vdW-DF-cx gives the (100) surface of SrVCoP2 in I-4m2 (7.6 Å film) a work function of 3.92 eV.
EV93 gives the NiPdPtMo(110) surface in P4mm, no. 99 (t_film = 3.8 Å) a work function of 4.18 eV.
HSE06 gives a (010) film of Ni2SnSb (about 10 Å thick (on the ordered crystal's own axes), with Ge for the outermost Sn) (remark: doubtful: the k-mesh, or the interpolation on it, may be too coarse) a work function of 4.55 eV.
r2SCAN predicts that the Bi5Ba(100) surface in Immm, no. 71 (t_film = 5.1 Å) has a work function of 3.73 eV.
HSE06 gives a (101) slab of AuPtCa4 (~12 Å slab cut parallel to {111} of the cubic parent structure, with Sr occupying the outermost Ca sites) a work function of 2.51 eV.
WC gives the (11-20) surface of SrAu6Ge in R-3m (10.3 Å film) a work function of 4.46 eV.
r²SCAN+rVV10 gives the (001) surface of Pd2Al in Pnma (15.6 Å film) a work function of 4.54 eV.
HISS gives the Sn2In3Ca3(110) surface in Cmcm, no. 63 (t_film = 8.7 Å) a work function of 3.96 eV.